- TiNaCs2F6 (space group Fm-3m), (110)-oriented surface, 9.3 Å thick: SevenNet-l3i5 (machine-learned potential) γ_surf 0.23 J/m2
- InFeCo2 (space group Immm): r²SCAN density 9.136 g/cm³, mean nearest-neighbor separation 2.572 angstrom, mean interatomic distance between indium and its 8 nearest neighbouring atoms 2.573 angstrom